Calculations on aqueous-phase scission of the germanium–silicon bond in Ge(SiH3)(OH)2-SiH3 (a molecular model for SiGe) by the HF2⁻ ion (3 extra explicit H2O, [etchant] = 1 M, associative pathway) with LC-ωPBE-D3(BJ)/SMD//B3LYP-D4 (remark: this method missed its lab check) yield a Gibbs energy of the product complex relative to the separated reactants (25 °C) of -12.2 kJ/mol. With r2SCAN+rVV10 on rev-vdW-DF2 geometries, we obtain for an ordered monolayer of the phosphonic acid C12H11O3P (R-PO(OH)2 → RPO3H* + H*, R = biphenyl-4-yl, H* on a surface anion) on bare m-HfO2(001) surface (3.79 molecules/nm², 2 per cell) (remark: not checked against measurements; includes a rearrangement of the surface) a reaction energy per molecule (from the uncoated surface and the gas, negative if favourable) of -4.48 eV. Calculations on the gas-phase oxidative addition Ru(cymene) + SiH2Cl2 → RuH(SiHCl2)(cymene) (cymene: p-cymene) with PW6B95-D3(BJ)//ωB97X-D3(BJ) (ωB97X-V for some structures) (remark: the same calculation in ωB97M-V missed its lab check on transition metals' reaction enthalpies) yield a reaction enthalpy at 298 K of -259.3 kJ/mol. Calculations on a C vacancy defect neighboring a Cl-on-C substitution in 4H-silicon carbide in P63mc, #186 (4H polytype, charge +2, spin 1/2, on the quasi-cubic site of C and the quasi-cubic site of C, about C1 symmetry, nucleus: C with 4 Si at 1.87 to 1.89 Å, 1.87 Å from the atom with the most spin, mean of 2 alike) with r2SCAN on HSE06 geometries yield a net spin on the atom (in its Voronoi cell) of 0.054 electrons. With DFT (LDA), we obtain for magnesium- and vanadium-codoped wurtzite AlN, with 33.3% and 16.7% of cation sites occupied, respectively (0 GPa, Al24Mg16V8N48 quasirandom supercell, single configuration, one polar domain) (remark: not checked against measurements; the gap is narrow, which makes responses unsure) a piezoelectric constant e31 of -0.58 C/m², a piezoelectric constant e15 of -0.20 C/m² and a piezoelectric constant e31,f of a clamped film of -2.59 C/m². Calculations on a Si atom (bonded to 3 O at 1.62 to 1.64 Å and 1 Si at 2.42 Å; 1.2 Å from the defect's centre; 3.2 Å into the amorphous SiO2 from the interface) at an O vacancy (charge 0; 2.6 Å into the amorphous SiO2 from the interface) in a stack of SiO2 on Si(001) under 1.5% biaxial tension with PBEsol ΔSCF on HSE06 geometries (remark: atoms' shifts narrowly missed their lab check; one small model of the interface; the frozen core made Si's shifts 12% too large in test molecules; includes this model's interface dipole) yield a core-level Si 2p binding-energy shift (relative to the mean line inside the Si without the defect) of 2.84 eV, an initial-state part of the Si 2p shift (relative to the mean line inside the Si without the defect) of 1.12 eV and a final-state (screening) part of the Si 2p shift (relative to the mean line inside the Si without the defect) of 1.72 eV. Calculations on H2 adsorbed on amorphous Al2O3 (7.2 OH per nm²) with Mo(NtBu)2(NMe2)2 chemisorbed at a surface O-H site as O-Mo(NtBu)2(NMe2)* after loss of one dimethylamine molecule (surface cell area 2.22 nm²) with transition-state theory on optB88-vdW//r2SCAN+rVV10 (remark: not checked against measurements; one patch of a glass that a learned potential made; the precursor's own reaction is doubtful; the slab has a lower form) yield a log10 of the rate constant of molecular desorption in s⁻¹ (150 °C) of 12.9, a log10 of the rate constant of molecular desorption in s⁻¹ (250 °C) of 13.0, a log10 of the rate constant of molecular desorption in s⁻¹ (350 °C) of 13.0 and a log10 of the rate constant of molecular desorption in s⁻¹ (450 °C) of 12.9. Calculations on the initial uptake of isopropoxodimethylaluminium after the inhibitor acetic acid (100 Pa; a layer with a one-molecule gap in each cell wherever it stays) on bare W(110) versus amorphous SiO2 with 4.1 OH per nm² (precursor at 10 Pa) with transition-state theory on rev-vdW-DF2//r2SCAN+rVV10 (no better than guessing on published processes) (remark: this method missed its lab check on sticking probabilities; first steps on ideal surfaces, not a film's selectivity; one patch of a glass that a learned potential made; the reference surface relaxed to a lower form; the slab has a lower form; this approach missed its lab check on selectivity; uptake on W(110) is rough) yield a log10 of the uptake rate on W(110) over that on SiO2 (150 °C) of -24.2. Calculations on P at the Cu(111)/TiN(111) coincidence interface with N-terminated TiN (substituting on the most compressed Cu site, one solute atom per 0.66 nm², matched at 4:3 surface cells, rotated by 30°, TiN strained by -2.4% and -2.4%) with DFT (r2SCAN) (remark: not checked against measurements; an idealized interface, with no sites tried inside the TiN) yield a segregation energy from a substitutional site in bulk Cu (negative if bound) of -0.22 eV. Calculations on interstitial H near the interface of amorphous HfO2 on amorphous In3GaZn2O8 (6.3 Å into the amorphous In3GaZn2O8 from interface 1, bonded to 1 O at charge +1, bonded to 2 In at charge -1, Fermi level at the VBM of amorphous In3GaZn2O8, against H2 molecules) with DFT (r2SCAN) (remark: one site in one model; its depth differs with its charge; not checked against measurements) yield a formation energy (charge -1) of 2.71 eV. With r2SCAN on HSE06 geometries, we obtain for a Zn vacancy defect neighboring a Cu-on-Zn substitution in zinc(II) oxide (charge 0, spin 3/2, about C1 symmetry, nucleus: O with 1 Cu at 1.94 Å and 3 Zn at 1.94 to 2.01 Å, 1.94 Å from the atom with the most spin) (remark: another electronic state than HSE06's; sensitive to the k-mesh; in a test radical the isotropic part was over 25% off the all-electron value) an isotropic ¹⁷O hyperfine coupling a of -6.05 MHz and an axial ¹⁷O hyperfine coupling b (A∥ = a + 2b) of 2.57 MHz. Calculations on gaseous Mo(iPrCp)⁺ (triplet, rearranged, cation of: (isopropylcyclopentadienyl)molybdenum) with ωB97M-V//ωB97X-D3(BJ) (remark: the singlet is spin-contaminated, so the true gap is probably about twice this) yield an electronic energy of the singlet relative to the triplet of 0.29 eV. Calculations on Si substituting for Sc at the coincidence interface of Al3Sc(111) with Ti-terminated TiN(111) (one solute per 0.87 nm² of interface, lattice-matched at 1:4 surface cells with a 0° twist, mismatch strain of -3.4% and -3.4% taken up by TiN) with DFT (r2SCAN) (remark: this method missed its lab check; an idealized interface, with no sites tried inside the TiN; the conductor would break within itself first) yield a Rice-Wang change in the work of separation per solute atom (negative if embrittling) (solute on the TiN fracture surface) of 0.67 eV and a change in the work of separation per area (solute on the TiN fracture surface) of 0.12 J/m². Calculations on interstitial H in amorphous In-Ga-Zn-O with an In:Ga:Zn atomic ratio of 10:1:1 (177-atom model no. 4, EF = E_CBM, chemical potential from ½H2) with hybrid DFT (HSE06) (remark: a learned potential made the glass; not checked against measurements) yield a formation energy at the most stable site (charge +1) of -1.52 eV, a formation energy at the most stable site (charge -1, counting only the hydride at -1) of 0.69 eV and a formation energy at the most stable site (charge -1, as a hydroxyl beside two trapped electrons) of 0.27 eV. With r2SCAN+rVV10, we obtain for Sc-doped wurtzite GaN with Sc on 16.7% of cation sites ((0001) thin film under -3% biaxial strain, one quasirandom Ga40Sc8N48 supercell, monodomain state) (remark: this method missed its lab check) a piezoelectric constant d33,f of a clamped film (along its normal) of 1.49 pm/V. Calculations on zinc blende AlN with Mg on 4.17% of the cation sites and Hf on 4.17% of the cation sites (stress-free, one quasi-random Al44Mg2Hf2N48 cell) with r2SCAN+rVV10 (remark: not checked against measurements) yield an energy relative to the wurtzite phase of 65.9 meV per formula unit. Calculations on a Sn-on-Al substitution in aluminum arsenide (q = +1) with DFT (PBEsol) yield an on-site force constant of Sn (in any direction) of 10.6 eV/Å². With HSE06 on r2SCAN geometries, we obtain for (111) cleavage through a layer of interstitial Li in cubic silicon in Fd-3m, #227 (Li areal density 1.95 nm⁻², i.e. 1 per 4 in-plane primitive cells, uncharged cell, interlayer spacing 2.36 Å at the cut) (remark: not checked against measurements; may depend on the slab's thickness; less certain, as the guest may lift the face's reconstruction) a change in the relaxed work of separation per Li atom (its segregation energy from the crystal to the new surface, negative if it embrittles) of -1.42 eV, a relative change in the relaxed work of separation (from the pure crystal's) of -14.5 % and a relaxed work of separation (both faces together) of 2.61 J/m². With RPBE//r2SCAN+rVV10, we obtain for (cyclopentadienyl)trimethoxohafnium adsorbed on clean Cu(111) (surface cell area 0.88 nm²) (remark: not checked against measurements) a molecular adsorption energy (negative if bound) of 1.28 eV. With ωB97M-V//ωB97X-D3(BJ), we obtain for gaseous Si(SiCl3)Cl2 (name: dichloro(trichlorosilyl)silicon) a change in the cation's energy on relaxing from the neutral's geometry of -1.02 eV and a change in the anion's energy on relaxing from the neutral's geometry of -0.96 eV. Calculations on the loss of one H atom from adsorbed CH3C(CH3)CH3 to the Ru(10-11) surface, leaving CH3C(CH2)CH3* and H* with rev-vdW-DF2 (remark: this method missed its lab check) yield an activation barrier from the adsorbed reactant of 0.04 eV. With r2SCAN molecular dynamics, we obtain for the recoil ejection of SiF from the surface of β-Si3N4(0001) with 6.0 F and 6.0 NH per nm² (kick 25° from the outward normal at a random open azimuth to the group SiF as a whole, which has 3 Si-N bonds to the surface and whose Si lies 1.28 Å below the highest atom, 1.50 nm² cell at 0 K, one trajectory after a recoil of 21.89 eV) a force pulling the SiF back (at 6.69 fs) of 7.06 eV/Å, a force pulling the SiF back (at 12.6 fs) of 8.05 eV/Å, a force pulling the SiF back (at 21.06 fs) of 5.22 eV/Å, a force pulling the SiF back (at 30.51 fs) of 4.26 eV/Å, a force pulling the SiF back (at 41.41 fs) of 2.83 eV/Å and a force pulling the SiF back (at 54.11 fs) of 2.55 eV/Å. Calculations on the model's 10 O atoms bonded to two In and one Hf in the amorphous HfO2 in a stack of HfO2 on the In-terminated InP(001) surface with PBEsol on HSE06 geometries (remark: atoms' shifts narrowly missed their lab check; one small model of the interface) yield a mean initial-state O 1s binding-energy shift (relative to the mean line inside the amorphous HfO2) of 0.34 eV, a lowest initial-state O 1s binding-energy shift (relative to the mean line inside the amorphous HfO2) of -0.04 eV and a highest initial-state O 1s binding-energy shift (relative to the mean line inside the amorphous HfO2) of 0.78 eV. With DFT (r2SCAN), we obtain for a Mg-on-Ru substitution in tetragonal Al3Ru2 in I4/mmm, #139 a relaxation volume (245-site supercell) of 6.9 Å³, a distance from the defect atom to the nearest Al atom of 2.71 Å and a displacement of the Mg defect atom from the center of its site of 0.16 Å. Calculations on an Al vacancy defect in aluminum nitride (overall spin moment 3 μB when the defect charge is 0, 2 μB when it is -1) with r2SCAN + one-dimensional multiphonon theory with HSE06 coupling (remark: from an extrapolated curve; other routes probably dominate; such values missed their lab check badly, and real capture can be far faster) yield a direct multiphonon capture cross-section at 300 K (hole capture at charge -1) of 2.3e-17 cm². With RPBE//rev-vdW-DF2, we obtain for the splitting of surface-bound CH4 into surface-bound CH3 and one hydrogen adatom on the silicon/titanium-terminated (131) face of C54 TiSi2 (a-axis shortest, c-axis longest) an activation barrier from the adsorbed reactant of 1.05 eV and an energy of the transition state relative to the gas-phase reactant of 1.02 eV. With HSE06 + Boltzmann transport with a constant mean free path, we obtain for tetragonal Au2Y3 in P4/mbm, #127 (r2SCAN-optimized geometry) (remark: the same calculation in r2SCAN missed its lab check) an apparent carrier density from the size of the mean Hall coefficient at 295 K of 1.36 ×10²² cm⁻³ and a Hall mobility at 295 K per nm of mean free path of 1.81 cm²/(V s). With rev-vdW-DF2, we obtain for the reaction CH3NHC* → CH3NC* + H* on Mo(110) (remark: not checked against measurements) a reaction energy (each species adsorbed separately) of -0.69 eV. With a collision-limit estimate on PBE0-D3(BJ), we obtain for the gas-phase reaction AlEt3(NHMe2) → AlEt3 + HNMe2 (remark: not checked against measurements) a log10 of an upper bound on the high-pressure rate constant in s⁻¹ (200 °C) of 6.4, a log10 of an upper bound on the high-pressure rate constant in s⁻¹ (300 °C) of 8.5 and a log10 of an upper bound on the high-pressure rate constant in s⁻¹ (400 °C) of 10.0. With harmonic transition-state theory on rev-vdW-DF2, we obtain for RhH(CO)3(ads) → RhH(CO)2(ads) + CO(ads) on Rh(111) (remark: this method missed its lab check on barriers) a log10 of the forward rate constant in s⁻¹ (200 °C) of 10.4, a log10 of the forward rate constant in s⁻¹ (300 °C) of 10.8, a log10 of the forward rate constant in s⁻¹ (400 °C) of 11.2 and a log10 of the backward rate constant in s⁻¹ (300 °C, per site at unit coverages) of 7.6. Calculations on the aqueous cleavage of the Si-O bond of Si(OH)3-OSi(OH)3 (a cluster model of SiO2) by water (3 further explicit waters, in pure water, associative path) with B3LYP-D4/C-PCM (remark: this method missed its lab check) yield a Gibbs energy rise at 25 °C (between the two points that set ωB97M-V's barrier) of 76.7 kJ/mol. With ωB97X-D3(BJ), we obtain for gaseous Ga(NHMe)3 (name: tris(methylamido)gallium) a Hirshfeld charge on the Ga atom of 0.55 e and a Hirshfeld charge on each methylamido ligand of -0.18 e.